LaCl₃ bulk in P63/m, etch reaction LaCl3(s) + 2 CH3OH(g) → LaCl(OCH3)2(g) + 2 HCl(g) / ωB97M-V//r2SCAN+rVV10 (remark: only r2SCAN+rVV10 has a lab check's verdict) / overall reaction energy, normalized per atom removed 4.82 eV
GaF₃ bulk in R-3c, etch reaction GaF3(s) + Htfac(g) → GaF2(tfac)(g) + HF(g) (tfac = trifluoroacetylacetonate) / HSE06-D3(BJ)//r2SCAN+rVV10 (remark: only r2SCAN+rVV10 has a lab check's verdict) / overall reaction energy, normalized per atom removed 1.62 eV
β-ZrF4(100) with one added ZrF4 unit, reaction Zr* + 4 F* + 2 HBr(g) → ZrF2Br2(g) + 2 HF(g) at the added Zr atom (originally bonded to 6 F), 1.54 nm² cell / RPBE//r2SCAN+rVV10 (remark: r2SCAN+rVV10 missed its lab check on which materials etch) / overall reaction energy, normalized per atom removed 0.26 eV
F-terminated m-ZrO₂(-111) (18.0 F nm⁻²), reaction Zr* + 4 F* + 2 H2O(g) → Zr vacancy + ZrF2(OH)2(g) + 2 HF(g) at a top Zr atom (originally bonded to 6 F; already out on the surface, 6.4 Å from its lattice site), in a rebuilt form of the surface, 1.33 nm² cell / HSE06-D3(BJ)//r2SCAN+rVV10 (remark: r2SCAN+rVV10 missed its lab check on which materials etch; the surface has many rebuilt forms, and lower ones may exist; the surface is metastable, as it has a lower form) / overall reaction energy, normalized per atom removed 3.47 eV